Calculated properties

formula; symmetry; case; functional; remark; result
HfO4Zr; Pc; nearest-neighbor C_{O}–Sr_{Hf} pair, ordered phase of the alloy, minimum-energy defect configuration at each q; DD-r²SCAN; not checked against measurements; "lowest diagonal component of the elastic dipole tensor in its principal axes, for charge state -2 and a Fermi level at the valence band edge (positive if it swells the crystal) 17.5 eV; intermediate principal value of the force dipole tensor (elastic dipole, positive for dilation of the crystal) in the -2 charge state, E_F at the valence band top 23.8 eV; maximum eigenvalue of the elastic dipole tensor P_ij for q = -2 and E_F = E_VBM (positive = expansive) 36.1 eV"
cubic O3Y2; -; nearest-neighbor Hf_{Y}–V_{O} pair, most stable geometry for each charge state; r2SCAN; "the supercell may bias an open shell's anisotropy; not checked against measurements"; "lowest principal value of the force dipole tensor at defect charge q = 0 (positive when it dilates the crystal) -6.9 eV; intermediate eigenvalue of the elastic dipole tensor in charge state 0 (positive for lattice expansion) -4.6 eV; maximum eigenvalue of the elastic dipole tensor P_ij for q = 0 (positive = expansive) -2.1 eV"
alpha-quartz O2Si; P3_221; nearest-neighbor Hf_{Si}–S_{O} pair, most stable geometry for each charge state; HSE06; not checked against measurements; "lowest principal value of the force dipole tensor at defect charge q = 0 (positive when it dilates the crystal) 2.8 eV; intermediate eigenvalue of the elastic dipole tensor in charge state 0 (positive for lattice expansion) 8.7 eV; maximum eigenvalue of the elastic dipole tensor P_ij for q = 0 (positive = expansive) 15.7 eV"
MgO; Fm-3m; N on O's site next to Ti on Mg's site, in its lowest form at each charge; r2SCAN; "the supercell may bias an open shell's anisotropy; not checked against measurements"; "lowest principal value of the force dipole tensor at defect charge q = 0 (positive when it dilates the crystal) 2.9 eV; intermediate eigenvalue of the elastic dipole tensor in charge state 0 (positive for lattice expansion) 4.9 eV; maximum eigenvalue of the elastic dipole tensor P_ij for q = 0 (positive = expansive) 4.9 eV"
4H-CSi; P6_3mc; nearest-neighbor C_{Si}–C_{Si} pair, most stable geometry for each charge state; DD-r²SCAN; not checked against measurements; "lowest diagonal component of the elastic dipole tensor in its principal axes, for charge state +2 and a Fermi level at the valence band edge (positive if it swells the crystal) -33.8 eV; intermediate principal value of the force dipole tensor (elastic dipole, positive for dilation of the crystal) in the +2 charge state, E_F at the valence band top -24.4 eV; maximum eigenvalue of the elastic dipole tensor P_ij for q = +2 and E_F = E_VBM (positive = expansive) -7.2 eV"
OZn; -; nearest-neighbor Ag_{Zn}–N_{O} pair, most stable geometry for each charge state; HSE06; not checked against measurements; "lowest diagonal component of the elastic dipole tensor in its principal axes, for charge state +2 and a Fermi level at the valence band edge (positive if it swells the crystal) 18.8 eV; intermediate principal value of the force dipole tensor (elastic dipole, positive for dilation of the crystal) in the +2 charge state, E_F at the valence band top 24.2 eV; maximum eigenvalue of the elastic dipole tensor P_ij for q = +2 and E_F = E_VBM (positive = expansive) 25.8 eV"
monoclinic O2Zr; -; nearest-neighbor Mg_{Zr}–Si_{Zr} pair, most stable geometry for each charge state; r2SCAN; not checked against measurements; "lowest diagonal component of the elastic dipole tensor in its principal axes, for charge state -2 and a Fermi level at the valence band edge (positive if it swells the crystal) -9.7 eV; intermediate principal value of the force dipole tensor (elastic dipole, positive for dilation of the crystal) in the -2 charge state, E_F at the valence band top 3.8 eV; maximum eigenvalue of the elastic dipole tensor P_ij for q = -2 and E_F = E_VBM (positive = expansive) 8.8 eV"
InP; -; nearest-neighbor P_{In}–Si_{In} pair, most stable geometry for each charge state; r2SCAN; the pair may not be bound; "lowest diagonal component of the elastic dipole tensor in its principal axes, for charge state +3 and a Fermi level at the valence band edge (positive if it swells the crystal) -11.0 eV; intermediate principal value of the force dipole tensor (elastic dipole, positive for dilation of the crystal) in the +3 charge state, E_F at the valence band top -10.4 eV; maximum eigenvalue of the elastic dipole tensor P_ij for q = +3 and E_F = E_VBM (positive = expansive) -9.5 eV"
m-HfO2; -; nearest-neighbor Lu_{Hf}–Ti_{Hf} pair, most stable geometry for each charge state; HSEsol; "the supercell may bias an open shell's anisotropy; not checked against measurements"; "lowest principal value of the force dipole tensor at defect charge q = 0 (positive when it dilates the crystal) -4.9 eV; intermediate eigenvalue of the elastic dipole tensor in charge state 0 (positive for lattice expansion) -1.5 eV; maximum eigenvalue of the elastic dipole tensor P_ij for q = 0 (positive = expansive) 3.9 eV"
CuAu-I ordered As2GaIn; -; nearest-neighbor Sn_{In}–V_{Ga} pair, ordered phase of the alloy, minimum-energy defect configuration at each q; r2SCAN; not checked against measurements; "lowest diagonal component of the elastic dipole tensor in its principal axes, for charge state -2 and a Fermi level at the valence band edge (positive if it swells the crystal) -6.8 eV; intermediate principal value of the force dipole tensor (elastic dipole, positive for dilation of the crystal) in the -2 charge state, E_F at the valence band top -6.2 eV; maximum eigenvalue of the elastic dipole tensor P_ij for q = -2 and E_F = E_VBM (positive = expansive) -4.1 eV"
sphalerite (SZn); -; As_{i}, at the lowest point of the migration energy curve; PBEsol; "a rival form or path lies close; not checked against measurements"; "lowest diagonal component of the elastic dipole tensor in its principal axes, for charge state -1 and a Fermi level at the valence band edge (positive if it swells the crystal) 11.6 eV; intermediate principal value of the force dipole tensor (elastic dipole, positive for dilation of the crystal) in the -1 charge state, E_F at the valence band top 13.5 eV; maximum eigenvalue of the elastic dipole tensor P_ij for q = -1 and E_F = E_VBM (positive = expansive) 16.7 eV"
zinc-blende GaAs; F-43m; Au on Ga's site, in its lowest form at each charge; DD-r²SCAN; -; "lowest diagonal component of the elastic dipole tensor in its principal axes, for charge state -1 and a Fermi level at the valence band edge (positive if it swells the crystal) -1.7 eV; intermediate principal value of the force dipole tensor (elastic dipole, positive for dilation of the crystal) in the -1 charge state, E_F at the valence band top 3.8 eV; maximum eigenvalue of the elastic dipole tensor P_ij for q = -1 and E_F = E_VBM (positive = expansive) 3.8 eV"
zinc-blende SiGe; F-43m; interstitial vanadium (V, which isn't a vacancy), an ordered alloy, in the lowest form on its migration path; HSE06; not checked against measurements; "lowest principal value of the force dipole tensor at defect charge q = 0 (positive when it dilates the crystal) 1.2 eV; intermediate eigenvalue of the elastic dipole tensor in charge state 0 (positive for lattice expansion) 1.2 eV; maximum eigenvalue of the elastic dipole tensor P_ij for q = 0 (positive = expansive) 3.3 eV"
rhombohedral perovskite AlLaO3; -; Al-site vanadium, most stable geometry for each charge state; DD-r²SCAN; "rough, as the host's stress is far from linear; not checked against measurements"; "lowest diagonal component of the elastic dipole tensor in its principal axes, for charge state +2 and a Fermi level at the valence band edge (positive if it swells the crystal) 2.9 eV; intermediate principal value of the force dipole tensor (elastic dipole, positive for dilation of the crystal) in the +2 charge state, E_F at the valence band top 2.9 eV; maximum eigenvalue of the elastic dipole tensor P_ij for q = +2 and E_F = E_VBM (positive = expansive) 3.2 eV"
Si; -; nearest-neighbor As_{Si}–Te_{Si} pair, most stable geometry for each charge state; HSE06; the pair may not be bound; "lowest diagonal component of the elastic dipole tensor in its principal axes, for charge state +2 and a Fermi level at the valence band edge (positive if it swells the crystal) 7.9 eV; intermediate principal value of the force dipole tensor (elastic dipole, positive for dilation of the crystal) in the +2 charge state, E_F at the valence band top 7.9 eV; maximum eigenvalue of the elastic dipole tensor P_ij for q = +2 and E_F = E_VBM (positive = expansive) 16.0 eV"
HfO4Si; I4_1/amd; nearest-neighbor Y_{Hf}–H_{i} pair, most stable geometry for each charge state; r2SCAN; not checked against measurements; "lowest principal value of the force dipole tensor at defect charge q = 0 (positive when it dilates the crystal) 11.9 eV; intermediate eigenvalue of the elastic dipole tensor in charge state 0 (positive for lattice expansion) 14.6 eV; maximum eigenvalue of the elastic dipole tensor P_ij for q = 0 (positive = expansive) 16.8 eV"
GaN; -; nearest-neighbor Mg_{Ga}–Sn_{Ga} pair, most stable geometry for each charge state; HSE06; not checked against measurements; "lowest principal value of the force dipole tensor at defect charge q = 0 (positive when it dilates the crystal) 9.3 eV; intermediate eigenvalue of the elastic dipole tensor in charge state 0 (positive for lattice expansion) 11.9 eV; maximum eigenvalue of the elastic dipole tensor P_ij for q = 0 (positive = expansive) 11.9 eV"
alpha-Al2O3; R-3c; Ga on Al's site next to a vacancy of O, in its lowest form at each charge; r2SCAN; not checked against measurements; "lowest principal value of the force dipole tensor at defect charge q = 0 (positive when it dilates the crystal) -2.1 eV; intermediate eigenvalue of the elastic dipole tensor in charge state 0 (positive for lattice expansion) 2.6 eV; maximum eigenvalue of the elastic dipole tensor P_ij for q = 0 (positive = expansive) 5.8 eV"
CdTe; -; nearest-neighbor V_{Te}–H_{i} pair, most stable geometry for each charge state; HSE06; not checked against measurements; "lowest diagonal component of the elastic dipole tensor in its principal axes, for charge state -1 and a Fermi level at the valence band edge (positive if it swells the crystal) -11.7 eV; intermediate principal value of the force dipole tensor (elastic dipole, positive for dilation of the crystal) in the -1 charge state, E_F at the valence band top -11.1 eV; maximum eigenvalue of the elastic dipole tensor P_ij for q = -1 and E_F = E_VBM (positive = expansive) -5.7 eV"
AlAs; -; nearest-neighbor Ti_{Al}–V_{Al} pair, at the lowest point of the migration energy curve; r2SCAN; not checked against measurements; "lowest diagonal component of the elastic dipole tensor in its principal axes, for charge state -2 and a Fermi level at the valence band edge (positive if it swells the crystal) -4.3 eV; intermediate principal value of the force dipole tensor (elastic dipole, positive for dilation of the crystal) in the -2 charge state, E_F at the valence band top -2.7 eV; maximum eigenvalue of the elastic dipole tensor P_ij for q = -2 and E_F = E_VBM (positive = expansive) -1.5 eV"
hexagonal GeO2; -; nearest-neighbor Al_{Ge}–V_{O} pair, most stable geometry for each charge state; DD-r²SCAN; "the pair may not be bound; not checked against measurements"; "lowest diagonal component of the elastic dipole tensor in its principal axes, for charge state -1 and a Fermi level at the valence band edge (positive if it swells the crystal) -4.5 eV; intermediate principal value of the force dipole tensor (elastic dipole, positive for dilation of the crystal) in the -1 charge state, E_F at the valence band top -0.7 eV; maximum eigenvalue of the elastic dipole tensor P_ij for q = -1 and E_F = E_VBM (positive = expansive) 2.3 eV"
Cu2O; Pn-3m; Cl on O's site next to N on O's site, in its lowest form at each charge; HSE06; "the supercell may bias an open shell's anisotropy; not checked against measurements"; "lowest diagonal component of the elastic dipole tensor in its principal axes, for charge state +1 and a Fermi level at the valence band edge (positive if it swells the crystal) 9.9 eV; intermediate principal value of the force dipole tensor (elastic dipole, positive for dilation of the crystal) in the +1 charge state, E_F at the valence band top 10.8 eV; maximum eigenvalue of the elastic dipole tensor P_ij for q = +1 and E_F = E_VBM (positive = expansive) 12.6 eV"
C; Fd-3m; Mo_{i}, at the lowest point of the migration energy curve; HSE06; the same calculation in r2SCAN missed its lab check; "lowest principal value of the force dipole tensor at defect charge q = 0 (positive when it dilates the crystal) 39.1 eV; intermediate eigenvalue of the elastic dipole tensor in charge state 0 (positive for lattice expansion) 56.7 eV; maximum eigenvalue of the elastic dipole tensor P_ij for q = 0 (positive = expansive) 101.0 eV"
rutile O2Sn; P4_2/mnm; Au_{i}, at the lowest point of the migration energy curve; r2SCAN; not checked against measurements; "lowest diagonal component of the elastic dipole tensor in its principal axes, for charge state +1 and a Fermi level at the valence band edge (positive if it swells the crystal) 12.8 eV; intermediate principal value of the force dipole tensor (elastic dipole, positive for dilation of the crystal) in the +1 charge state, E_F at the valence band top 18.2 eV; maximum eigenvalue of the elastic dipole tensor P_ij for q = +1 and E_F = E_VBM (positive = expansive) 33.3 eV"
beta-Ga2O3; C2/m; Ca on Ga's site next to Si on Ga's site, in its lowest form at each charge; HSEsol; "the supercell may bias an open shell's anisotropy; not checked against measurements"; "lowest diagonal component of the elastic dipole tensor in its principal axes, for charge state +1 and a Fermi level at the valence band edge (positive if it swells the crystal) 4.4 eV; intermediate principal value of the force dipole tensor (elastic dipole, positive for dilation of the crystal) in the +1 charge state, E_F at the valence band top 9.5 eV; maximum eigenvalue of the elastic dipole tensor P_ij for q = +1 and E_F = E_VBM (positive = expansive) 13.3 eV"
AlN; -; nearest-neighbor Ti_{Al}–Zn_{Al} pair, most stable geometry for each charge state; DD-r²SCAN; not checked against measurements; "lowest principal value of the force dipole tensor at defect charge q = 0 (positive when it dilates the crystal) 6.4 eV; intermediate eigenvalue of the elastic dipole tensor in charge state 0 (positive for lattice expansion) 9.9 eV; maximum eigenvalue of the elastic dipole tensor P_ij for q = 0 (positive = expansive) 10.0 eV"
Ge; -; nearest-neighbor Bi_{Ge}–V_{Ge} pair, most stable geometry for each charge state; r2SCAN; -; "lowest principal value of the force dipole tensor at defect charge q = 0 (positive when it dilates the crystal) -5.4 eV; intermediate eigenvalue of the elastic dipole tensor in charge state 0 (positive for lattice expansion) -0.1 eV; maximum eigenvalue of the elastic dipole tensor P_ij for q = 0 (positive = expansive) 0.1 eV"
zircon (O4SiZr); -; nearest-neighbor P_{Si}–H_{i} pair, most stable geometry for each charge state; DD-r²SCAN; not checked against measurements; "lowest diagonal component of the elastic dipole tensor in its principal axes, for charge state -2 and a Fermi level at the valence band edge (positive if it swells the crystal) 4.9 eV; intermediate principal value of the force dipole tensor (elastic dipole, positive for dilation of the crystal) in the -2 charge state, E_F at the valence band top 8.1 eV; maximum eigenvalue of the elastic dipole tensor P_ij for q = -2 and E_F = E_VBM (positive = expansive) 27.5 eV"
Nb; Im-3m; Mg on Nb's site next to a vacancy of Nb, in the lowest form on its migration path; RPBE; "a rival form or path lies close; the same calculation in PBEsol missed its lab check"; "lowest principal value of the force dipole tensor (positive when it dilates the crystal) -7.9 eV; median of the three elastic dipole tensor eigenvalues (positive when the crystal tends to expand) -4.0 eV; maximum eigenvalue of the elastic dipole tensor P_ij (positive = expansive) -4.0 eV"
β-N4Si3; P6_3/m; nearest-neighbor Al_{Si}–C_{N} pair, most stable geometry for each charge state; r2SCAN; "the supercell may bias an open shell's anisotropy; not checked against measurements"; "lowest diagonal component of the elastic dipole tensor in its principal axes, for charge state +1 and a Fermi level at the valence band edge (positive if it swells the crystal) -4.1 eV; intermediate principal value of the force dipole tensor (elastic dipole, positive for dilation of the crystal) in the +1 charge state, E_F at the valence band top 12.1 eV; maximum eigenvalue of the elastic dipole tensor P_ij for q = +1 and E_F = E_VBM (positive = expansive) 18.3 eV"
sinoite (N2OSi2); -; nearest-neighbor C_{N}–V_{N} pair, most stable geometry for each charge state; r2SCAN; "the pair may not be bound; not checked against measurements"; "lowest diagonal component of the elastic dipole tensor in its principal axes, for charge state -2 and a Fermi level at the valence band edge (positive if it swells the crystal) -8.4 eV; intermediate principal value of the force dipole tensor (elastic dipole, positive for dilation of the crystal) in the -2 charge state, E_F at the valence band top 8.8 eV; maximum eigenvalue of the elastic dipole tensor P_ij for q = -2 and E_F = E_VBM (positive = expansive) 26.3 eV"